compound, space group, case, theory, remark, result
NbIrCo4 intermetallic, "F-43m, #216", "neutral Co-site vacancy (V_Co), 24-atom cell", DFT-HSE06, -, maximum atom-resolved spin moment 2.218 μ_B
HfTa2Mn3, -, "(110) film, about 9 Å thick, with Re for the outermost Mn", DFT-HSE06, -, workfunction 4.97 eV
sodium neptunium oxide (Na4NpO5), "I4/m, #87", "neutral O-site vacancy (V_O) (6-fold site), 30-atom cell", DFT-r2SCAN, -, computed HOMO-LUMO energy gap ΔE_HL 0.515 eV
Ag2Cu5 intermetallic, "I4/mmm, #139", "(100) face, 4.1 Å film", BLYP, -, electronic density of states near the Fermi level (within about 0.2 eV) 0.290 states/eV per atom
Ca2AgAl7, P4mm, "neutral Al vacancy (site 3 of 5), 40-atom cell", DFT-r2SCAN, -, electronic density of states near the Fermi level (within about 0.4 eV) 0.273 states/eV per atom
Cr3Pd intermetallic, "Pm-3n, #223", -, rev-vdW-DF2, -, formation energy 0.21 eV/atom
InGeTe3, "P-31m, #162", -, DFT (LDA), doubtful: the gap is so narrow that the bands may be inverted, electron band mass 0.07 mₑ
ilmenite-type ZnSnO3, R-3, "Be substituting for Sn, 1 in 8", DFT-r2SCAN, -, net magnetic moment of the simulation cell (spin only) 2 μ_B; maximum atom-resolved spin moment 0.325 μ_B